Simulation summary

Calculations on 197Au Mössbauer spectroscopy of Co2AuSi4 (space group R-3m, #166) with r2SCAN yield a quadrupole splitting ΔEQ of Au of -4.56 mm/s, a main component Vzz of the EFG tensor at Au of -43.0 ×10²¹ V/m² and a η of the EFG at Au of 0.00.

Calculations on the 197Au Mössbauer spectrum of Y2AuAs (space group Cmcm) with r2SCAN yield a quadrupole splitting ΔEQ of Au of -4.14 mm/s, a main component Vzz of the EFG tensor at Au of -38.7 ×10²¹ V/m² and a η of the EFG at Au of 0.21.

Calculations on 197Au Mössbauer spectroscopy of YAu4Sb (space group F-43m, #216) with r2SCAN yield a quadrupole splitting ΔEQ of Au of -2.61 mm/s, a main component Vzz of the EFG tensor at Au of -24.6 ×10²¹ V/m² and a η of the EFG at Au of 0.00.

Calculations on 197Au Mössbauer spectroscopy of CrPd5Au2 (space group I4/mmm, #139) with r2SCAN yield a quadrupole splitting ΔEQ of Au of 1.02 mm/s, a main component Vzz of the EFG tensor at Au of 9.49 ×10²¹ V/m² and a η of the EFG at Au of 0.24.

Calculations on 197Au Mössbauer spectroscopy of KAuZrTe2Se (space group P21/m, #11) with r2SCAN+rVV10 yield a quadrupole splitting ΔEQ of Au of 0.47 mm/s, a main component Vzz of the EFG tensor at Au of 4.39 ×10²¹ V/m² and a η of the EFG at Au of 0.02.

With r2SCAN, we obtain for 193Ir Mössbauer spectroscopy of Ca2IrPt3Si4 (space group P-4m2, #115) a quadrupole splitting ΔEQ of Ir of -0.48 mm/s, a main component Vzz of the EFG tensor at Ir of -3.12 ×10²¹ V/m² and a η of the EFG at Ir of 0.00.

With r2SCAN, we obtain for the 193Ir Mössbauer spectrum of V12IrGe3 (space group Pmmm) a quadrupole splitting ΔEQ of Ir of 0.58 mm/s, a main component Vzz of the EFG tensor at Ir of 3.27 ×10²¹ V/m² and a η of the EFG at Ir of 1.

Calculations on 197Au Mössbauer spectroscopy of Cu3AuZn3 (space group P-1, #2) with r2SCAN yield a quadrupole splitting ΔEQ of Au of 0.36 mm/s, a main component Vzz of the EFG tensor at Au of 3.06 ×10²¹ V/m² and a η of the EFG at Au of 0.85.

With r2SCAN, we obtain for 197Au Mössbauer spectroscopy of Cu14AuGa (space group Amm2, #38) a quadrupole splitting ΔEQ of Au of -0.93 mm/s, a main component Vzz of the EFG tensor at Au of -8.21 ×10²¹ V/m² and a η of the EFG at Au of 0.67.

With r2SCAN, we obtain for 197Au Mössbauer spectroscopy of Sr2PtAu (space group Amm2, #38) a quadrupole splitting ΔEQ of Au of 1.98 mm/s, a main component Vzz of the EFG tensor at Au of 17.6 ×10²¹ V/m² and a η of the EFG at Au of 0.59.

With r2SCAN, we obtain for the 193Ir Mössbauer spectrum of Ca2Ir2Si2C (space group C2/m) a quadrupole splitting ΔEQ of Ir of -2.22 mm/s, a main component Vzz of the EFG tensor at Ir of -14.0 ×10²¹ V/m² and a η of the EFG at Ir of 0.40.

Calculations on 197Au Mössbauer spectroscopy of Y5Rh4Au (space group P4/mmm, #123) with r2SCAN yield a quadrupole splitting ΔEQ of Au of 0.29 mm/s, a main component Vzz of the EFG tensor at Au of 2.75 ×10²¹ V/m² and a η of the EFG at Au of 0.00.

With r2SCAN, we obtain for 193Ir Mössbauer spectroscopy of Y3IrC4 (space group Immm, #71) a quadrupole splitting ΔEQ of Ir of 2.64 mm/s, a main component Vzz of the EFG tensor at Ir of 16.3 ×10²¹ V/m² and a η of the EFG at Ir of 0.57.

Calculations on the 197Au Mössbauer spectrum of Pt2Cu2Au (space group Cmmm) with r2SCAN yield a quadrupole splitting ΔEQ of Au of 0.92 mm/s, a main component Vzz of the EFG tensor at Au of 8.48 ×10²¹ V/m² and a η of the EFG at Au of 0.34.

With r2SCAN, we obtain for 193Ir Mössbauer spectroscopy of Y2IrPdGa4 (space group Amm2, #38) a quadrupole splitting ΔEQ of Ir of 1.89 mm/s, a main component Vzz of the EFG tensor at Ir of 11.6 ×10²¹ V/m² and a η of the EFG at Ir of 0.58.

With r2SCAN, we obtain for 193Ir Mössbauer spectroscopy of Zr5Ir (space group C2/m, #12) a quadrupole splitting ΔEQ of Ir of -2.09 mm/s, a main component Vzz of the EFG tensor at Ir of -13.2 ×10²¹ V/m² and a η of the EFG at Ir of 0.43.